{"formula": "a-SiO2 with OH coverage of 4.1 nm⁻²", "case": "N atom (in H8NSi3; bonded to 3 Si) of the adsorbed product of the step O-H* + SiH3(NSi2H6) → O-SiH2(NSi2H6)* + H2, coverage 0.69 per nm²", "xc": "PBEsol ΔSCF on r2SCAN+rVV10 geometries", "remark": "not checked against measurements; one small patch, and a learned potential made the glass; the surface is metastable, as it has a lower form; the product may have lower forms", "N 1s XPS peak shift in binding energy, referenced to N with 3 bonded Si neighbours in SiH3(NSi2H6) vapour [eV]": -0.32}